Ru (P63/mmc), randomly placed Cu atoms on Ru sites, 3.1 per 100 lattice sites / DFT-PBEsol / closest Cu···Cu contact: 2.60 Å / minimum Cu–Ru nearest-neighbor distance: 2.61 Å / closest Ru···Ru contact: 2.58 Å